Simulation summary

Crystal, Space group, Case, Functional, Remark, Result
SiH2Br_ads → SiHBr_ads + H_ads on silicon-terminated NbSi2(10-12), -, -, RPBE//rev-vdW-DF2, not checked against measurements, reaction energy with each species adsorbed separately -0.34 eV
amorphous In-Ga-Zn oxide (In:Ga:Zn = 4:2:3), -, "In atom (bonded to 4 O and 1 H; to 5 O without the defect; 2.02 Å from the defect) at interstitial H (charge -1; as H on metal; nearest metals In at 1.8 Å, In at 2.0 Å, Ga at 2.8 Å, Zn at 3.3 Å and Zn at 3.4 Å)", r²SCAN, "such values missed their lab check, which had only other elements; a learned potential made the glass; usually not the lowest form at this charge; includes a lasting rearrangement of the glass", ¹¹⁵In C_Q -118 MHz; EFG asymmetry parameter η 0.50
missing oxygen atom in an amorphous InGaZnO4 network quenched at 3 K/ps, -, "first shell of O site = 1 In + 1 Ga + 1 Zn, mean, n = 4 sites", HSE06, "a learned potential made the glass; not checked against measurements; the RPA puts such levels lower in energy; leaves out sites that trap nothing; some of its traps are shallow in r2SCAN, and may ionise in a larger cell", "(2+/0) thermodynamic transition level below the conduction band edge 0.16 eV; energy of the conduction band minimum relative to the (+2/0) transition level, after any downhill hop at each charge -0.25 eV; depth of the +2/0 charge-transition level below the conduction-band minimum, same site for both charge states 0.37 eV"
clean Cu(111), -, "surface Cu atom (bonded to H and 9 Cu, and to Si of the adsorbate; 0.1 Å above the adsorbate-free surface's top heavy atom; one of 4 alike) beside intact adsorbed trisilylamine, 1.14 nm⁻² coverage", PBEsol ΔSCF on r2SCAN+rVV10 geometries, "its lab check passed, but had no case like this", "EB(Cu 2p3/2) (EF = 0, calibrated to one experimental line) 933.32 eV; binding energy offset of the copper 2p3/2 photoemission peak from the substrate's own peak 0.51 eV"
a-Ga-Zn-O (cation ratio Ga:Zn = 2:1), -, "O atom (bonded to 3 Ga; 2.68 Å from the defect) at an O vacancy holding one H (charge -1; as H on metal; the missing O was bonded to 3 Ga; nearest metals Ga at 1.4 Å, Ga at 1.6 Å, Ga at 2.2 Å, Ga at 3.4 Å and Zn at 3.4 Å)", HSE06 on r2SCAN geometries, "such values missed their lab check; a learned potential made the glass; metals trap two of the electrons, and in HSE06 such forms are almost never as stable as charge +1", C_Q(¹⁷O) 6.02 MHz
surface-bound MoI on silicon-terminated Mo5Si3(110), -, -, rev-vdW-DF2, this method missed its lab check, "formation energy with Mo(s), HI(g) and H2(g) as reference states -0.97 eV"
"thermal ALD of CoAl on Al/Co-terminated CoAl(110) from Co(CO)3(NO), then Al(CH3)2Cl, then H2", -, "doses: 10 Pa for 2 s then 100 Pa for 10 s then 100 Pa for 10 s, with 5 s purges", a mean-field microkinetic model on r2SCAN+rVV10//rev-vdW-DF2 (worse than guessing on published processes), "this model missed its lab check; growth from the precursor alone may be false; the model has no sink for the precursor's carbon, so any that stays limits growth; saturation is unsure, as dense layers rebuild the surface; the slab's lower magnetic state isn't used", "bottom of the ALD process temperature window, scan of 50–400 °C 350 °C"
otherwise clean (2×1)-Si(001) with a lone Sb atom right below the active site, -, "reaction H* + H* → H2(g) (recombinative desorption) at neighbouring atoms of two dimers in one row (Si-H and Si-H), slab model with a 2.36 nm² lateral cell", rev-vdW-DF2//r2SCAN+rVV10, r2SCAN+rVV10 missed its lab check on barriers, "forward reaction barrier, Ea,fwd 1.89 eV; reverse barrier height with respect to the products in their adsorbed state 0.23 eV"
bare Si(100) in the p(2×2) buckled-dimer reconstruction, -, "Co atom (bonded to 6 C, and to Si of the surface) of intact adsorbed CoCp(CO)2, 0.85 nm⁻² coverage", r2SCAN ΔSCF on r2SCAN+rVV10 geometries, "not checked against measurements; partly dissociated, with a bond stretched by over 18%; less sure, as electrons probably drifted into a level that the hole pulls down; less sure for a transition metal in a compound", core-level Co 2p3/2 binding-energy shift (relative to Co bonded to 7 C in gaseous CoCp(CO)2) -0.33 eV; final-state (screening) part of the Co 2p3/2 shift (relative to Co bonded to 7 C in gaseous CoCp(CO)2) -2.06 eV
Hf0.5Zr0.5O2:Ce (12.5 cat%) in the monoclinic P21/c phase, -, "epitaxially strained to the (001) plane of the polar phase at 0% biaxial strain, in its own lowest-energy orientation, single Hf14Zr14Ce4O64 SQS", HSE06 on r2SCAN+rVV10 geometries, not checked against measurements, theoretical bandgap (counting any defect levels) 4.1 eV
"HfO2:Ti (Pca2₁, Ti on 6.25% of cation sites)", -, "epitaxially strained to the (001) plane of the polar phase at -1% biaxial strain, in its own lowest-energy orientation, single Hf30Ti2O64 SQS", r²SCAN, not checked against measurements, ΔE relative to the polar Pca2_1 film 0.0 meV per formula unit
gas-phase electron-impact dissociative ionization e + WOF4(AsH3) → WOF3(AsH3)⁺ + F + 2e, -, -, r2SCAN-D4//ωB97X-D3(BJ), not checked against measurements, thermodynamic threshold (T = 0 K) 12.70 eV
anatase titania, #141, interstitial Mo atom (Mo(i)), r²SCAN, -, "shortest Mo–O bond length, q = +6 1.77 angstrom; shortest Mo–O bond length, q = +5 1.76 angstrom; shortest Mo–O bond length, q = +3 1.90 angstrom"
amorphous Al2O3 with 7.2×10¹⁴ OH/cm², -, "reaction O-H* + Hf(NO3)4 → O-Hf(NO3)3* + HNO3, 1.11 nm² of surface per supercell", HSE06-D3(BJ)//r2SCAN+rVV10, r2SCAN+rVV10 missed its lab check on barriers; includes a surface proton's move; one patch of a glass that a learned potential made; other bonds change too; the slab has a lower form, reaction barrier from the adsorbed state 1.08 eV
"aminated monoclinic HfO2(001), with 3.8 bridging NH2 and 3.8 bridging OH per nm²", -, "etch step *Hf + *NH2 + HF(g) + HF(g) → *Hf-F + HF(g) + NH3(g) (HF turning NH2 into NH3, with a second HF as the proton's relay), 1.06 nm² cell", rev-vdW-DF2//r2SCAN+rVV10, "not checked against measurements; the surface is metastable, as it has a lower form", "energy of the separated products relative to the separated reactants -0.33 eV; energy of the separated products relative to the separated reactants, at the most favourable site found -1.03 eV"
the gas-phase dissociative ionization e⁻ + SiH2(NCO) → SiH2⁺ + NCO + 2 e⁻, -, -, r2SCAN-D4//ωB97X-D3(BJ), not checked against measurements, thermodynamic threshold (T = 0 K) 13.12 eV
am-In2O3, -, "O atom (bonded to 4 In; 2.95 Å from the defect) at interstitial H (charge -1; as H on metal; nearest metals In at 2.0 Å, In at 2.0 Å, In at 2.6 Å, In at 2.8 Å and In at 3.4 Å)", LAK on r2SCAN geometries, such values missed their lab check; a learned potential made the glass; usually not the lowest form at this charge, C_Q(¹⁷O) -3.29 MHz
formation of the SiH3⁺/TiCl3⁻ ion pair in electron collisions with free Ti(SiH3)Cl3 molecules, -, -, PBE0-D3(BJ)//ωB97X-D3(BJ), not checked against measurements, thermodynamic threshold (T = 0 K) 7.80 eV
amorphous indium gallium zinc oxide with an atomic ratio of In:Ga:Zn = 3:2:1, -, "O atom (neighbours Ga at 1.86 Å (which has 3 O), In at 2.05 Å (6 O), In at 2.26 Å (6 O); 3.06 Å from the defect) at an O vacancy holding two H (charge +1; as H2; the missing O was bonded to 2 In, 1 Ga and 1 Zn; nearest metals Ga at 2.0 Å, Zn at 2.6 Å, In at 2.8 Å, In at 3.1 Å and In at 3.6 Å)", HSE06 on r2SCAN geometries, a learned potential made the glass; it may ionize in a larger cell; this form is never the stable one in HSE06, s-orbital spin population in the atom's PAW sphere 0.008 electrons; np↑ − np↓ within the atomic PAW sphere 0.043 electrons
a-Ga-Zn-O (cation ratio Ga:Zn = 1:1), -, "O atom (neighbours Ga at 1.87 Å (which has 5 O), Zn at 1.92 Å (4 O), Zn at 1.95 Å (4 O); 5.95 Å from the defect) at an O vacancy holding one H (charge 0; as H on metal; the missing O was bonded to 2 Ga and 1 Zn; nearest metals Zn at 1.8 Å, Ga at 1.9 Å, Zn at 2.5 Å, Ga at 2.8 Å and Ga at 3.3 Å)", r²SCAN, a learned potential made the glass; this form is never the stable one in HSE06, s-orbital spin population in the atom's PAW sphere 0.009 electrons; np↑ − np↓ within the atomic PAW sphere 0.063 electrons
step in which adsorbed Al(CH3)2Cl and adsorbed RhCl(PF3)2 react to give adsorbed Al(CH3)2Cl2 and adsorbed Rh(PF3)2 on Al/Rh-terminated RhAl(110), -, -, RPBE//rev-vdW-DF2, this method puts whole depositions too far uphill, reaction energy with each species adsorbed separately -0.66 eV
CHCl3 → CHCl2 + Cl (gas phase), -, -, ωB97M-V//ωB97X-D3(BJ), not checked against measurements, BDE at 0 K 3.16 eV
scission of surface-bound CCCC into surface-bound CCC and a carbon adatom on Ir(111), -, -, rev-vdW-DF2, not checked against measurements, reaction energy with each species adsorbed separately -0.44 eV
a-In-Ga-O (cation ratio In:Ga = 1:2), -, "O atom (bonded to 2 In and 1 Ga; 3.11 Å from the defect) at an O vacancy holding one H (charge +1; as H on metal; the missing O was bonded to 4 In; nearest metals In at 2.1 Å, In at 2.2 Å, In at 2.3 Å, Ga at 3.3 Å and In at 3.6 Å)", r²SCAN, such values missed their lab check; a learned potential made the glass, C_Q(¹⁷O) 5.96 MHz; EFG asymmetry parameter η 0.89